At the HSE06 level, SnHgSe (P3m1) shows a volume of 29.9 Å³ per atom.